Calculated properties

Within TASK, Ga2SeTe2 in Imm2 (+2.25% uniaxial strain along [100]) (remark: doubtful) is found to have an electron effective mass of 0.30 m₀.
Within r2SCAN+D3(BJ), aluminum gallium telluride (AlGaTe2) in Cm, No. 8 (remark: doubtful) is found to have an electron effective mass of 0.28 m₀.
Zn3InAlTe6 in R3 was studied in r2SCAN, where its electron effective mass equals 0.22 m₀.
Within PBEsol, magnesium cadmium zinc oxide (Mg2Cd3ZnO6) in P2/m, No. 10 (-1% uniaxial strain along [010]) (remark: doubtful: the gap is so narrow that the bands may be inverted) is found to have an electron effective mass of 0.18 m₀.
zinc-blende gallium nitride was studied in HSE06, where its electron effective mass equals 0.20 m₀. In experiments on it, the electron mass is 0.15 m_e (zincblende).
C4H11NO2Te in Pmn2_1, No. 31 was studied in rVV10, where its electron effective mass equals 0.86 m₀.
Fr2AsOF5 in I4mm, No. 107 (-2.4% uniaxial strain along [110], other dimensions held) was studied in r2SCAN+D4, where its electron effective mass equals 0.67 m₀.
SnO in Pca21 (+3% uniaxial strain along [100]) was studied in rev-vdW-DF2, where its electron effective mass equals 0.58 m₀.
Al3InP2SbAs in Cm, No. 8 (+2% biaxial strain in the (100) plane, other dimensions held) was studied in HSE06, where its electron effective mass equals 0.15 m₀.
Within HSE06, GaBN2 in P3m1, No. 156 is found to have an electron effective mass of 0.39 m₀.
Within PBEsol, calcium lead telluride (CaPb2Te3) in Immm, No. 71 (on the lattice of CaSn2Te3) is found to have an electron effective mass of 0.15 m₀.
Within PBEsol, Li2BeSiTe4 in P1 is found to have an electron effective mass of 0.49 m₀.
Within PBEsol, strontium copper indium telluride (SrCu3InTe4) in Ama2, No. 40 is found to have an electron effective mass of 0.50 m₀.
AgCNO in Pnnm, No. 58 was studied in r2SCAN, where its electron effective mass equals 0.77 m₀.
Within TASK, calcium thioaluminate in I422, No. 97 (+1.6% uniaxial strain along [100]) is found to have an electron effective mass of 0.56 m₀.
Within LDA, aluminum gallium oxide (AlGa3O6) in R3, No. 146 (+3% biaxial strain in the (0001) plane) is found to have an electron effective mass of 0.25 m₀.